We ran TASK on S_Si with additional H near the interface of HfO2/SiO2 on strained Si0.75Ge0.25(001) (strained to Si) (2.5 Å inside Si0.75Ge0.25 from interface 1, the top Si0.75Ge0.25 (001) surface capped by SiO2) (remark: one site in one model; includes a wider rearrangement of the stack; the same calculation in HSE06 missed its lab check) and found that its trap energy ET − EV for the 0/-1 transition, with respect to the Si0.75Ge0.25 valence band is 0.76 eV.